Calculated properties

KLa2NbO6 (C2/m, no. 12) ((010)-plane biaxial strain: -1.5%) was studied in PET-OMat-S (machine-learned potential), where its lowest optical phonon frequency at Γ (imaginary shown as negative) equals 92.12 cm⁻¹.

Nb6Cr (C2/m, no. 12) was studied in r²SCAN, where its lowest optical phonon frequency at Γ (imaginary shown as negative) equals 92.17 cm⁻¹.